Calculated properties

According to r²SCAN, the (0001) surface of Sc2ON (space group P63/mmc) has a surface energy of 1.83 J/m2.
According to r2SCAN+rVV10, a (210)-oriented surface of ordered In0.5Al0.5P (space group #33) has a surface energy of 0.91 J/m2.
According to r2SCAN+rVV10, the (112) surface of Cs8(SH)4(SeH)3F (space group Pm) has a surface energy of 0.24 J/m2.
According to r2SCAN+rVV10, the (110) surface of LiCuAl2Te4 (space group I-4) has a surface energy of 0.50 J/m2.
At the r2SCAN+rVV10 level, the (310) surface of RbGeCl3 (space group Pna21) shows a surface energy of 0.21 J/m2.
At the r²SCAN level, the (111) surface of Ba12V4O19 (space group C2/m) shows a surface energy of 0.57 J/m2.
At the r2SCAN+rVV10 level, a (100)-oriented surface of C4 Co1 La3 (space group #12) (NSP calculation) shows a surface energy of 1.32 J/m2.
According to r²SCAN, a (40-41)-oriented surface of Hf9 N24 Ta7 (space group #146) has a surface energy of 1.43 J/m2.